Computed values

tetragonal InPdAu2 (space group I4/mmm)
functional: PET-OMat-S (machine-learned potential)
arithmetic mean of the Voigt and Reuss shear moduli: 21.51 GPa
Young's modulus (Voigt–Reuss–Hill average): 60.85 GPa
single-crystal elastic constant C11: 142.1 GPa
single-crystal elastic constant C12: 117.7 GPa
single-crystal elastic constant C13: 107.5 GPa
single-crystal elastic constant C33: 126.7 GPa

cubic HfHgF6 (space group Fm-3m)
functional: GGA-PBEsol
arithmetic mean of the Voigt and Reuss shear moduli: 14.71 GPa
Young's modulus (Voigt–Reuss–Hill average): 41.32 GPa
single-crystal elastic constant C11: 136.5 GPa
single-crystal elastic constant C12: 40.23 GPa
single-crystal elastic constant C44: 4.69 GPa

tetragonal Al2Co3Zn (space group P4/mmm)
functional: PET-OMat-S (machine-learned potential)
arithmetic mean of the Voigt and Reuss shear moduli: 102.9 GPa
Young's modulus (Voigt–Reuss–Hill average): 256.9 GPa
single-crystal elastic constant C11: 264.7 GPa
single-crystal elastic constant C12: 123.3 GPa
single-crystal elastic constant C13: 124.2 GPa
single-crystal elastic constant C33: 258.8 GPa

SrCa3N2F2 (space group R-3m)
functional: HSE06 hybrid DFT
arithmetic mean of the Voigt and Reuss shear moduli: 44.43 GPa
Young's modulus (Voigt–Reuss–Hill average): 109.7 GPa
maximum zone-centre phonon frequency ω_max of the modelled cell: 519.6 cm⁻¹
mixing energy relative to Sr2NF and Ca2NF in the Fd-3m structure: 20.88 meV atom⁻¹
ν (Hill average): 0.234
aggregate compressional wave velocity V_P: 6.091 km s⁻¹

cubic PdZrSrBaO6 (space group F-43m)
functional: GGA-PBEsol
arithmetic mean of the Voigt and Reuss shear moduli: 94.61 GPa
Young's modulus (Voigt–Reuss–Hill average): 239.3 GPa
maximum zone-centre phonon frequency ω_max of the modelled cell: 784.7 cm⁻¹
ν (Hill average): 0.265
aggregate compressional wave velocity V_P: 6.719 km s⁻¹
speed of sound (shear waves, polycrystal): 3.800 km s⁻¹

vacancy-ordered double perovskite Cs2GeCl6 (space group Fm-3m)
functional: GGA-PBEsol
arithmetic mean of the Voigt and Reuss shear moduli: 6.27 GPa
Young's modulus (Voigt–Reuss–Hill average): 15.94 GPa
single-crystal elastic constant C11: 18.02 GPa
single-crystal elastic constant C12: 8.48 GPa
single-crystal elastic constant C44: 7.52 GPa

orthorhombic ordered In0.8Al0.2As (space group Imm2)
functional: PET-MAD-S 1.6 (machine-learned potential)
arithmetic mean of the Voigt and Reuss shear moduli: 27.73 GPa
Young's modulus (Voigt–Reuss–Hill average): 71.71 GPa
ν (Hill average): 0.293
empirical-model Hv: 4.187 GPa
aggregate compressional wave velocity V_P: 4.246 km s⁻¹
speed of sound (shear waves, polycrystal): 2.297 km s⁻¹

orthorhombic PdCaO3 (space group Cmcm)
functional: r2SCAN meta-GGA
arithmetic mean of the Voigt and Reuss shear moduli: 82.51 GPa
Young's modulus (Voigt–Reuss–Hill average): 211.6 GPa
ν (Hill average): 0.282
aggregate compressional wave velocity V_P: 6.889 km s⁻¹
speed of sound (shear waves, polycrystal): 3.795 km s⁻¹

BeZn3S4 (space group P-43m)
functional: PET-OMat-S (machine-learned potential)
arithmetic mean of the Voigt and Reuss shear moduli: 39.41 GPa
Young's modulus (Voigt–Reuss–Hill average): 100.4 GPa
single-crystal elastic constant C11: 108.7 GPa
single-crystal elastic constant C12: 56.84 GPa
single-crystal elastic constant C44: 52.18 GPa
ν (Hill average): 0.274

orthorhombic Ag7Co (space group Fmmm)
functional: EAM (force field)
arithmetic mean of the Voigt and Reuss shear moduli: 37.11 GPa
Young's modulus (Voigt–Reuss–Hill average): 100.3 GPa
ν (Hill average): 0.351
aggregate compressional wave velocity V_P: 3.962 km s⁻¹
speed of sound (shear waves, polycrystal): 1.896 km s⁻¹
Debye temperature from elastic constants: 250.0 K

Li4SrSb2 (space group R-3m)
functional: PET-OMat-S (machine-learned potential)
arithmetic mean of the Voigt and Reuss shear moduli: 23.97 GPa
Young's modulus (Voigt–Reuss–Hill average): 56.69 GPa
single-crystal elastic constant C11: 74.36 GPa
single-crystal elastic constant C12: 14.01 GPa
single-crystal elastic constant C13: 8.25 GPa
single-crystal elastic constant C33: 60.18 GPa

monoclinic GaAl2W6C3 (space group Cm)
functional: SevenNet-0 (machine-learned potential)
arithmetic mean of the Voigt and Reuss shear moduli: 49.97 GPa
Young's modulus (Voigt–Reuss–Hill average): 138.2 GPa
maximum zone-centre phonon frequency ω_max of the modelled cell: 626.2 cm⁻¹
mixing energy relative to W2GaC and W2AlC in the R3m structure: -0.857 meV atom⁻¹
ν (Hill average): 0.383
aggregate compressional wave velocity V_P: 4.489 km s⁻¹

Au5Al (space group P-62m)
functional: PET-OMat-S (machine-learned potential)
arithmetic mean of the Voigt and Reuss shear moduli: 5.62 GPa
Young's modulus (Voigt–Reuss–Hill average): 16.61 GPa
single-crystal elastic constant C11: 128.4 GPa
single-crystal elastic constant C12: 125.9 GPa
single-crystal elastic constant C13: 119.0 GPa
single-crystal elastic constant C33: 173.4 GPa

monoclinic AuAgCu10 (space group C2/m)
functional: MACE-MPA-0 (machine-learned potential)
arithmetic mean of the Voigt and Reuss shear moduli: 43.73 GPa
Young's modulus (Voigt–Reuss–Hill average): 117.7 GPa
maximum zone-centre phonon frequency ω_max of the modelled cell: 224.0 cm⁻¹
mixing energy relative to Cu5Au and Cu5Ag in the Cmmm structure: -0.795 meV atom⁻¹
ν (Hill average): 0.345
aggregate compressional wave velocity V_P: 4.313 km s⁻¹

monoclinic TaMg4PN6 (space group Cm)
functional: PET-OMAD-S (machine-learned potential)
arithmetic mean of the Voigt and Reuss shear moduli: 64.66 GPa
Young's modulus (Voigt–Reuss–Hill average): 167.7 GPa
ν (Hill average): 0.296
aggregate compressional wave velocity V_P: 7.044 km s⁻¹
speed of sound (shear waves, polycrystal): 3.788 km s⁻¹
Debye temperature from elastic constants: 548.9 K

rhombohedral InScSSe (space group R3m)
functional: MACE-MPA-0 (machine-learned potential)
arithmetic mean of the Voigt and Reuss shear moduli: 17.59 GPa
Young's modulus (Voigt–Reuss–Hill average): 43.91 GPa
single-crystal elastic constant C11: 74.45 GPa
single-crystal elastic constant C12: 22.05 GPa
single-crystal elastic constant C13: 13.18 GPa
single-crystal elastic constant C33: 35.64 GPa

tetragonal RuTa2Ti2 (space group I4/mmm)
functional: PET-OMat-S (machine-learned potential)
arithmetic mean of the Voigt and Reuss shear moduli: 41.04 GPa
Young's modulus (Voigt–Reuss–Hill average): 114.0 GPa
single-crystal elastic constant C11: 219.6 GPa
single-crystal elastic constant C12: 148.4 GPa
single-crystal elastic constant C13: 151.6 GPa
single-crystal elastic constant C33: 206.0 GPa

monoclinic HgCdMn2S3Se (space group Pm)
functional: MACE-MPA-0 (machine-learned potential)
remark: not the ground state
arithmetic mean of the Voigt and Reuss shear moduli: 12.55 GPa
Young's modulus (Voigt–Reuss–Hill average): 34.51 GPa
ν (Hill average): 0.375
aggregate compressional wave velocity V_P: 3.568 km s⁻¹
speed of sound (shear waves, polycrystal): 1.595 km s⁻¹
Debye temperature from elastic constants: 182.8 K

tetragonal Al3CuN2S2 (space group P-4m2)
functional: MACE-MPA-0 (machine-learned potential)
arithmetic mean of the Voigt and Reuss shear moduli: 50.58 GPa
Young's modulus (Voigt–Reuss–Hill average): 133.6 GPa
single-crystal elastic constant C11: 212.6 GPa
single-crystal elastic constant C12: 57.60 GPa
single-crystal elastic constant C13: 103.4 GPa
single-crystal elastic constant C33: 165.8 GPa

monoclinic AlZn3Pd3Ba3Si2 (space group Cm)
functional: MACE-MPA-0 (machine-learned potential)
arithmetic mean of the Voigt and Reuss shear moduli: 19.11 GPa
Young's modulus (Voigt–Reuss–Hill average): 49.96 GPa
ν (Hill average): 0.307
aggregate compressional wave velocity V_P: 3.463 km s⁻¹
speed of sound (shear waves, polycrystal): 1.828 km s⁻¹
Debye temperature from elastic constants: 209.6 K

rhombohedral Zn4RbP3 (space group R-3m)
functional: GGA-PBEsol
arithmetic mean of the Voigt and Reuss shear moduli: 34.11 GPa
Young's modulus (Voigt–Reuss–Hill average): 85.31 GPa
single-crystal elastic constant C11: 127.7 GPa
single-crystal elastic constant C12: 42.47 GPa
single-crystal elastic constant C13: 24.13 GPa

Mg3Pd4Al2 (space group P-3m1)
functional: PET-MAD-S 1.6 (machine-learned potential)
arithmetic mean of the Voigt and Reuss shear moduli: 41.91 GPa
Young's modulus (Voigt–Reuss–Hill average): 111.3 GPa
single-crystal elastic constant C11: 187.1 GPa
single-crystal elastic constant C12: 89.82 GPa
single-crystal elastic constant C13: 55.86 GPa
single-crystal elastic constant C33: 191.4 GPa

orthorhombic ScSrPO (space group Pmc21)
functional: MACE-MPA-0+D3(BJ) (machine-learned potential)
arithmetic mean of the Voigt and Reuss shear moduli: 15.68 GPa
Young's modulus (Voigt–Reuss–Hill average): 43.56 GPa
ν (Hill average): 0.389
aggregate compressional wave velocity V_P: 5.133 km s⁻¹
speed of sound (shear waves, polycrystal): 2.188 km s⁻¹
Debye temperature from elastic constants: 259.8 K

InAl4AsSb4 (space group R3m)
functional: GGA-PBEsol
arithmetic mean of the Voigt and Reuss shear moduli: 27.42 GPa
Young's modulus (Voigt–Reuss–Hill average): 70.22 GPa
single-crystal elastic constant C11: 93.32 GPa
single-crystal elastic constant C12: 35.39 GPa
single-crystal elastic constant C13: 29.67 GPa
single-crystal elastic constant C33: 103.8 GPa

Li3Cl2At (space group Imm2)
functional: rev-vdW-DF2
arithmetic mean of the Voigt and Reuss shear moduli: 6.52 GPa
Young's modulus (Voigt–Reuss–Hill average): 17.64 GPa
ν (Hill average): 0.352
aggregate compressional wave velocity V_P: 2.908 km s⁻¹
speed of sound (shear waves, polycrystal): 1.390 km s⁻¹

trigonal Al9AgMoW (space group P312)
functional: MACE-MPA-0 (machine-learned potential)
arithmetic mean of the Voigt and Reuss shear moduli: 70.33 GPa
Young's modulus (Voigt–Reuss–Hill average): 180.6 GPa
single-crystal elastic constant C11: 218.1 GPa
single-crystal elastic constant C12: 98.22 GPa
single-crystal elastic constant C13: 87.82 GPa
single-crystal elastic constant C33: 273.5 GPa

tetragonal NiPrSi (space group P4/nmm)
functional: SevenNet-0 (machine-learned potential)
arithmetic mean of the Voigt and Reuss shear moduli: 11.01 GPa
Young's modulus (Voigt–Reuss–Hill average): 30.67 GPa
single-crystal elastic constant C11: 91.86 GPa
single-crystal elastic constant C12: 18.42 GPa
single-crystal elastic constant C13: 39.77 GPa
single-crystal elastic constant C33: 54.14 GPa

rhombohedral ordered Mo1.5W1.5Pt (space group R32)
functional: SevenNet-l3i5 (machine-learned potential)
arithmetic mean of the Voigt and Reuss shear moduli: 66.32 GPa
Young's modulus (Voigt–Reuss–Hill average): 183.7 GPa
single-crystal elastic constant C11: 351.7 GPa
single-crystal elastic constant C12: 201.5 GPa
single-crystal elastic constant C13: 242.4 GPa
single-crystal elastic constant C33: 318.7 GPa

cubic Zr3GeO8 (space group P-43m)
functional: rigid-ion Morse (force field)
arithmetic mean of the Voigt and Reuss shear moduli: 89.03 GPa
Young's modulus (Voigt–Reuss–Hill average): 239.4 GPa
single-crystal elastic constant C11: 503.5 GPa
single-crystal elastic constant C12: 132.9 GPa
single-crystal elastic constant C44: 51.86 GPa
ν (Hill average): 0.344

cubic LiCsSeO4 (space group F-43m)
functional: AM05
arithmetic mean of the Voigt and Reuss shear moduli: 13.59 GPa
Young's modulus (Voigt–Reuss–Hill average): 35.77 GPa
single-crystal elastic constant C11: 42.78 GPa
single-crystal elastic constant C12: 27.28 GPa
single-crystal elastic constant C44: 19.79 GPa

CaNb2O6 (space group C2/m)
functional: GGA-PBEsol
arithmetic mean of the Voigt and Reuss shear moduli: 49.87 GPa
Young's modulus (Voigt–Reuss–Hill average): 128.4 GPa
ν (Hill average): 0.287
aggregate compressional wave velocity V_P: 6.194 km s⁻¹
speed of sound (shear waves, polycrystal): 3.384 km s⁻¹

monoclinic ordered Sn0.5Ge0.3Si0.2 (space group Cm)
functional: PET-MAD-S 1.6 (machine-learned potential)
arithmetic mean of the Voigt and Reuss shear moduli: 27.75 GPa
Young's modulus (Voigt–Reuss–Hill average): 70.84 GPa
ν (Hill average): 0.277
empirical-model Hv: 4.190 GPa
aggregate compressional wave velocity V_P: 4.197 km s⁻¹
speed of sound (shear waves, polycrystal): 2.333 km s⁻¹